ordered Sc0.25In0.25Ga0.5N [C2/m, no. 12], neutral nitrogen vacancy (V_N) (next to 3 Ga, 1 In and 2 Sc), 32-atom cell, from the pure elements | DFT-r2SCAN | E_f 3.19 eV
(11-20) PtAuAg2 surface [R-3m, no. 166], 8.4 Å film | DFT-PBEsol | theoretical energy gap 0.00 eV
(001) RhPt2Pd8 surface [C2/m, no. 12], 11.8 Å film | r2SCAN+SOC (remark: doubtful: it includes the strain energy of another functional's geometry) | specific surface energy 2.02 J m-2
(11-20) BaPtTeO6 surface [P312, no. 149], 10.5 Å film | HISS (remark: doubtful: it includes the strain energy of another functional's geometry) | specific surface energy 1.52 J m-2
Ni3Ti-type ZrPt3 | r2SCAN+D3(BJ)+SOC | DOS within ~0.4 eV of EF 0.211 states/eV per atom
Ba2BiNbO6 [I4/m], neutral Nb vacancy, 40-atom cell, from the pure elements | r2SCAN+D3(BJ) | E_f 11.04 eV
Y2ScGe2 [P4/mbm, no. 127] | DFT (LDA) | DOS within ~0.2 eV of EF 0.798 states/eV per atom
Ti2GaC MAX phase [P63/mmc], Mg substituting for Ti, 1 in 16 | DFT-PBEsol | substitution energy E_sub 2.55 eV